First-principles data

Formula  Space group  Case  Method  Result
tetragonal AlGe2Sb  I-42d, no. 122  +1.6% (001) biaxial strain, out-of-plane dimension fixed  optB86b-vdW  energy relative to the unstrained cell 4.873 meV/atom; mean in-plane stress, positive in tension 1.756 GPa
tetragonal Hg2LiBSe4  I-4, no. 82  +1.5% (001) biaxial strain  WC  energy relative to the unstrained cell 1.782 meV/atom; mean in-plane stress, positive in tension 0.889 GPa
BiCuSeO  P4/nmm  +0.75% biaxial strain in the (001) plane  PET-OMAD-S (machine-learned potential)  energy relative to the unstrained cell 0.834 meV/atom; mean in-plane stress, positive in tension 1.008 GPa
monoclinic In2ScYN4  C2/m, no. 12  -2.4% (001) biaxial strain  PBEsol  energy relative to the unstrained cell 16.35 meV/atom; mean in-plane stress, positive in tension -9.124 GPa
rhombohedral Al5InN4As2  R3, no. 146  +2.4% (0001) biaxial strain, out-of-plane dimension fixed  vdW-DF3-opt2  energy relative to the unstrained cell 14.85 meV/atom; mean in-plane stress, positive in tension 5.940 GPa
monoclinic MoHgO4  C2/c, no. 15  -2.4% (100) biaxial strain  r2SCAN  energy relative to the unstrained cell 4.673 meV/atom; mean in-plane stress, positive in tension -2.373 GPa
monoclinic Pb5SrTe6  C2/m, no. 12  +4.5% (010) biaxial strain  r2SCAN+rVV10  energy relative to the unstrained cell 32.36 meV/atom; mean in-plane stress, positive in tension 3.090 GPa
cubic PtTi3  Pm-3n, no. 223  +1% (111) biaxial strain  PET-OMAD-S (machine-learned potential)  energy relative to the unstrained cell 2.522 meV/atom; mean in-plane stress, positive in tension 2.591 GPa
Bi2O2Se  I4/mmm  +2% biaxial strain in the (100) plane  PET-OMat-S (machine-learned potential)  energy relative to the unstrained cell 5.685 meV/atom; mean in-plane stress, positive in tension 2.335 GPa
tetragonal ordered Cd0.4Zn0.6Te  I-4m2, no. 119  applied [100]–[001] shear of +1.2%  MACE-MPA-0 (machine-learned potential)  energy relative to the unstrained cell 0.323 meV/atom; shear stress 0.265 GPa
orthorhombic GaAl2Ag3Sc3Li3  Imm2, no. 44  +1% (001) biaxial strain, out-of-plane dimension fixed  PET-MAD-S 1.6 (machine-learned potential)  energy relative to the unstrained cell 1.600 meV/atom; mean in-plane stress, positive in tension 1.475 GPa
monoclinic ZnMg3Si2O8  Cm, no. 8  +1% uniaxial deformation along [001]  MACE-MPA-0 (machine-learned potential)  energy relative to the unstrained cell 0.775 meV/atom; uniaxial stress, positive in tension 2.716 GPa